Relaxed structures from a DFT study of the gas-phase addition W((CH3)3CN)2(N(CH3)2)2 + SiH2Cl2 → W(SiH2ClNC(CH3)3)((CH3)3CN)(N(CH3)2)2Cl

They can include metastable forms and fragments. Learned potentials proposed many of the starting structures.

A free molecule (12 C, 2 Cl, 32 H, 4 N, 1 Si and 1 W atoms, singlet), relaxed in ωB97X-D3(BJ):
52
pbc="F F F"
W 0.077 -0.379 0.232
C -3.582 0.888 1.325
H -3.791 -0.175 1.132
H -3.713 1.448 0.388
H -4.308 1.264 2.063
C -2.157 1.06 1.865
C -1.83 2.543 2.074
H -2.5 2.97 2.837
H -1.965 3.105 1.138
H -0.79 2.668 2.414
C -1.984 0.27 3.169
H -2.719 0.604 3.918
H -0.975 0.418 3.581
H -2.129 -0.804 2.982
N -1.229 0.515 0.891
C 1.697 -1.65 -1.977
H 1.363 -2.419 -1.263
H 2.361 -2.148 -2.698
H 2.298 -0.892 -1.458
C 0.498 -1.025 -2.702
C -0.255 -2.155 -3.422
H -1.081 -1.766 -4.034
H 0.428 -2.701 -4.092
H -0.665 -2.859 -2.683
C 0.996 0.033 -3.694
H 1.66 -0.418 -4.449
H 0.153 0.506 -4.22
H 1.551 0.82 -3.16
N -0.38 -0.363 -1.702
Si -1.92 0.248 -2.123
H -3.011 -0.311 -1.309
H -2.195 0.044 -3.562
Cl -2.054 2.312 -1.917
C 1.081 2.428 -0.19
H 1.343 2.661 -1.239
H 0.006 2.593 -0.079
H 1.626 3.136 0.462
N 1.43 1.056 0.14
C 2.87 0.879 0.16
H 3.313 1.057 -0.84
H 3.134 -0.137 0.478
H 3.338 1.599 0.856
C 1.66 -2.642 1.693
H 1.481 -3.194 0.765
H 2.74 -2.684 1.927
H 1.113 -3.165 2.498
N 1.232 -1.259 1.583
C 1.625 -0.504 2.766
H 1.148 -0.921 3.672
H 2.72 -0.545 2.916
H 1.335 0.551 2.676
Cl -1.043 -2.555 0.215

The reactants' complex (12 C, 2 Cl, 32 H, 4 N, 1 Si and 1 W atoms, singlet), relaxed in ωB97X-D3(BJ):
52
pbc="F F F"
W -0.605 -0.462 -0.082
C 1.295 2.702 -1.4
H 1.558 3.759 -1.564
H 1.327 2.182 -2.369
H 2.049 2.252 -0.737
C -0.106 2.585 -0.782
C -0.162 3.296 0.577
H -1.159 3.176 1.029
H 0.582 2.87 1.267
H 0.043 4.372 0.46
C -1.158 3.163 -1.74
H -2.164 3.079 -1.301
H -0.954 4.226 -1.946
H -1.154 2.613 -2.694
N -0.419 1.191 -0.581
C 2.711 0.226 1.482
H 3.114 -0.157 0.532
H 2.254 1.207 1.29
H 3.548 0.361 2.185
C 1.668 -0.74 2.055
C 2.301 -2.112 2.328
H 3.112 -2.028 3.069
H 1.545 -2.813 2.715
H 2.721 -2.535 1.402
C 1.064 -0.165 3.345
H 0.302 -0.848 3.751
H 1.845 -0.018 4.109
H 0.584 0.803 3.139
N 0.592 -0.916 1.106
C -0.372 -3.035 -1.486
H -1.466 -3.073 -1.385
H -0.086 -3.669 -2.342
H 0.091 -3.445 -0.573
N 0.067 -1.646 -1.715
C 1.531 -1.621 -1.867
H 2.017 -2.124 -1.018
H 1.821 -2.134 -2.802
H 1.886 -0.583 -1.912
C -3.461 0.136 0.68
H -3.3 0.835 -0.148
H -4.342 -0.486 0.439
H -3.694 0.722 1.589
N -2.284 -0.694 0.896
C -2.425 -1.538 2.073
H -1.54 -2.174 2.202
H -3.311 -2.191 1.976
H -2.554 -0.928 2.988
Cl -1.567 -0.041 -5.206
Si -0.705 -0.879 -3.412
H 0.268 0.216 -3.257
H -0.391 -2.181 -4.048
Cl -2.516 -0.738 -2.316
